DFT results

At the PBEsol level, Rh$_{7}$V (space group P$\bar{6}$m2) (constrained to the VCo$_{7}$ lattice) shows an incompressibility of 840 GPa.